Calculated properties

| formula | system | functional | remark | result |
|---|---|---|---|---|
| CuAu-I Ga0.5Al0.5As | substitutional molybdenum impurity at the gallium site (MoGa), alloy with an ordered atomic arrangement | r²SCAN with HSE06 band edges | - | highest stable charge 1 e; lowest stable charge -1 e |
| amorphous SiO2 surface with an OH density of 4.1 nm⁻² | (cyclopentadienyl)tris(dimethylamido)hafnium adsorbed on a full inhibitor layer of methanesulfonic acid (bound by MeSO3H + OH* → CH3SO3* + H2O; 3.4 per nm²), lateral cell area 1.45 nm², under 10 Pa of gas | transition-state theory on HSE06-D3(BJ)//r²SCAN+rVV10 | not checked against measurements; one patch of a glass that a learned potential made; the slab has a lower form; with estimated vibrations | log10 of the equilibrium fractional coverage by the intact molecule, ignoring reactions (250 °C) -8.0 |